Calculated properties

r²SCAN+rVV10 predicts that C34H20CaO8 (P-1) has a heat of formation of -0.32 eV atom⁻¹.
DFT-r2SCAN gives HoPtAl (Pnma) a principal EFG component V_zz at the Al site of -1.17 ×10²¹ V/m², an Al quadrupolar asymmetry parameter η_Q of 0.73, a magnitude of e²qQ/h at the Al site of 4.16 MHz and a highest NQR transition frequency for Al of 1.15 MHz.